Calculated properties

PBEsol run on IrTe2 in C2/m, +2% biaxial strain in the (001) plane, other dimensions held finished: electronic DOS in a window of about ±0.2 eV centered on the Fermi energy = 0.212 states/eV per atom, strain-induced change in total energy = 15.78 meV/atom, half-trace of the in-plane stress tensor (compression negative) = 5.134 GPa
LAK run on MoTaCSi in R3m, no. 160 finished: electronic DOS in a window of about ±0.2 eV centered on the Fermi energy = 0.753 states/eV per atom, average electron speed at the Fermi level = 4.007 10⁵ m/s
optB88-vdW run on Cu6AlGe in Pmm2 finished: electronic DOS in a window of about ±0.2 eV centered on the Fermi energy = 0.287 states/eV per atom
WC run on PtPdSe2 in P-3m1, no. 164 finished: electronic DOS in a window of about ±0.2 eV centered on the Fermi energy = 0.508 states/eV per atom, average electron speed at the Fermi level = 4.735 10⁵ m/s